First-principles data

Crystal	Theory	Remark	Result
MoN(10-10) on top of Cu3TaSe4(100)	r2SCAN+rVV10	this method failed a lab check: work of separation	ideal work of separation 0.57 J/m²
InGaSb2(001) [zincblende (100)] on top of InAs(100), lattice match 3	r2SCAN+rVV10	-	work of separation W_sep 1.69 J/m²; interface dipole Δ 0.03 eV
Pt(111) on top of trigonal GeO2(10-11)	r2SCAN+rVV10	this method failed a lab check: work of separation	ideal work of separation 1.44 J/m²
Pb2ZrTiO6(100) [perovskite (110)] on top of Na2S5(110)	r2SCAN+rVV10	-	ideal work of separation 0.36 J/m²
PtF4(010) on top of monoclinic ZrO2(110)	r2SCAN+rVV10	-	ideal work of separation 1.05 J/m²; interface dipole Δ 3.74 eV
K3AuO(100) on top of WO3(001)	r2SCAN+rVV10	-	ideal work of separation 2.51 J/m²; shortest interatomic distance across the interface 1.93 Å
TiAl(101) on LiTaO3(11−20) (lithium niobate structure)	r2SCAN+rVV10	this method failed its lab check	ideal work of separation 2.08 J/m²; W_ad (capped at 2γ_metal) 2.08 J/m²; contact angle θ 89 degrees
I-42d AgAlSe2(101) on I-42d MgGeP2(101), fit 2	r2SCAN+rVV10	-	work of separation W_sep 0.87 J/m²; interface dipole Δ 0.53 eV
Cu3Au(111) on top of LiTaO3(11−20)	r2SCAN+rVV10	this method failed a lab check: a work of adhesion's change between two substrates	ideal work of separation 0.81 J/m²; W_ad (capped at 2γ_metal) 0.81 J/m²; contact angle θ 120 degrees
P63/mmc AuSn(10-11) on C2/m CuNbO3(110)	r2SCAN+rVV10	this method failed a lab check: work of separation	ideal work of separation 0.63 J/m²
YNbO4(22-1) on top of Si(111)	r2SCAN+rVV10	-	ideal work of separation 1.66 J/m²; interface dipole Δ -1.52 eV
Nb3Si(100) on top of K3AuO(100)	r2SCAN+rVV10	this method failed a lab check: work of separation	ideal work of separation 2.36 J/m²